Computed values

A neutral Ga-on-Al antisite (site 1 of 3) in GaAlO3 [Cm] (30-atom cell, from the pure elements) was studied in GGA-PBEsol, where its defect formation energy equals 3.09 eV.